AlCaLiF6(11-20) surface (space group #149), thickness t = 7.5 Å; PBE+D3 (remark: doubtful: it includes the strain energy of another functional's geometry); surface energy: 0.91 J/m2
Al2ScLaO6(100) surface (space group #44), thickness t = 10.7 Å; MACE-MPA-0+D3(BJ) (machine-learned potential) (remark: doubtful: the cells may differ in a second way, such as a distortion that only some of them made, so their differences needn't come from the stated change); surface energy: 1.47 J/m2
VCsAs2Te7(100) surface (space group #5), thickness t = 15.9 Å; AM05 (remark: doubtful: it includes the strain energy of another functional's geometry); surface energy: 0.15 J/m2
Sc2AlN3 (space group Immm), (001) surface, 4.6 Å film; PBE; surface energy: 2.91 J/m2
Ga2PSb(11-20) surface (space group #156), thickness t = 6.2 Å; PBEsol (remark: doubtful: it includes the strain energy of another functional's geometry); surface energy: 0.54 J/m2
ZnSnO3 (space group C2/m), (001) surface, 5.9 Å film; rigid-ion Morse (force field); surface energy: 1.07 J/m2
MgO (space group Fm-3m), (110) surface, 12.0 Å film; rigid-ion Morse (force field); surface energy: 2.02 J/m2; vs experimental value: MgO (Fm-3m): mean surface energy 1 J/m² (298 K)
PtPdGeSi (space group Pmn21), (100) surface, 3.6 Å film; PBEsol (remark: doubtful: it includes the strain energy of another functional's geometry); surface energy: 1.22 J/m2
CuAgS2(010) surface (space group #14), thickness t = 7.0 Å; PBE; surface energy: 0.44 J/m2
ZnMg5O6(100) surface (space group #12), thickness t = 4.5 Å; rigid-ion Morse (force field); surface energy: 2.04 J/m2
monoclinic AlGaO3(100) surface (space group #12), thickness t = 11.8 Å; PBEsol; surface energy: 0.56 J/m2
chalcopyrite GaCuSe2(110) surface, thickness t = 5.9 Å; PBEsol; surface energy: 0.40 J/m2
rock-salt SrTe(110) surface, thickness t = 4.7 Å; PBEsol; surface energy: 0.54 J/m2
NiCdSn2 (space group P-3m1), (10-10) surface, 7.3 Å film; PBE (remark: doubtful: it includes the strain energy of another functional's geometry); surface energy: 0.66 J/m2
D019 Co3Nb(0001) surface, thickness t = 8.3 Å; r2SCAN (remark: doubtful: it includes the strain energy of another functional's geometry); surface energy: 2.94 J/m2
W7Ti(010) surface (space group #65), thickness t = 11.2 Å; PET-OMAD-S (machine-learned potential); surface energy: 3.27 J/m2
InAl3AsBi3(010) surface (space group #8), thickness t = 8.9 Å; LDA (remark: doubtful: it includes the strain energy of another functional's geometry); surface energy: 0.50 J/m2
α-Ta2C(10-10) surface, thickness t = 8.0 Å; PBEsol; surface energy: 3.93 J/m2
NbTaSc2O8(010) surface (space group #65), thickness t = 3.5 Å; MACE-MPA-0 (machine-learned potential); surface energy: 0.89 J/m2
WMoSi4(100) surface (space group #65), thickness t = 9.0 Å; SCAN (remark: doubtful: it includes the strain energy of another functional's geometry); surface energy: 2.46 J/m2
MoW(010) surface (space group #65), thickness t = 6.7 Å; LDA (remark: doubtful: it includes the strain energy of another functional's geometry); surface energy: 3.66 J/m2
VTiO4(010) surface (space group #7), thickness t = 13.7 Å; r2SCAN (remark: doubtful: it includes the strain energy of another functional's geometry); surface energy: 0.67 J/m2
TiHfSr2O6(100) surface (space group #87), thickness t = 5.7 Å; PBE; surface energy: 0.88 J/m2
SnGeSb2Se2Te3(010) surface (space group #8), thickness t = 8.9 Å; rev-vdW-DF2 (remark: doubtful: it includes the strain energy of another functional's geometry); surface energy: 0.35 J/m2
In2AlAsSb2 (space group P3m1), (11-20) surface, 6.7 Å film; PBE; surface energy: 0.44 J/m2
PtHfGe2(100) surface (space group #31), thickness t = 3.9 Å; PET-OMAD-S (machine-learned potential); surface energy: 1.31 J/m2
rock-salt NaCl (space group Fm-3m), (110) surface, 14.1 Å film; PET-OMat-S (machine-learned potential); surface energy: 0.32 J/m2; vs experimental value: NaCl (Fm-3m): surface energy 0.3 J/m² (experimental)
ZnMgO2(110) surface (space group #123), thickness t = 6.4 Å; PBEsol; surface energy: 0.87 J/m2
Sn2Ni3Ag2(001) surface (space group #12), thickness t = 14.9 Å; MACE-MPA-0 (machine-learned potential); surface energy: 1.03 J/m2
CoMnLi2As2(001) surface (space group #115), thickness t = 6.2 Å; PBE (remark: doubtful); surface energy: 0.34 J/m2
CoNiSi2 (space group P21), (100) surface, 8.8 Å film; r2SCAN+rVV10 (remark: doubtful: it includes the strain energy of another functional's geometry); surface energy: 2.41 J/m2
GaInAsBi(11-20) surface (space group #160), thickness t = 8.9 Å; rSCAN (remark: doubtful: it includes the strain energy of another functional's geometry); surface energy: 0.43 J/m2